{"formula": "MoAlGe", "sg": "F222", "case": "(111) surface", "xc": "r²SCAN", "surface energy [J/m²]": 1.89}
{"formula": "HfTi2AlN", "sg": "Cmcm", "case": "neutral N monovacancy, under nitrogen-rich conditions", "xc": "r²SCAN", "formation energy [eV]": 4.66}